Formula; Symmetry; System; Method; Remark; Activation energy of diffusion at a fixed vacancy concentration [eV]
AlIr; Pm3̄m, cubic; vacancy-mediated Sn diffusion, starting from an Sn_Ir–V_Ir pair, whose minimum-energy arrangement puts Sn on the Al sublattice; PBEsol on r²SCAN geometries; "the same calculation in r2SCAN missed its lab check; may not be converged with the cell's size"; 3.92
B₂Nb; P6/mmm, hexagonal; vacancy-mediated Ga diffusion, on the Nb sublattice, in a pair with one Nb vacancy; PBEsol on r²SCAN geometries; the same calculation in r2SCAN missed its lab check; 4.54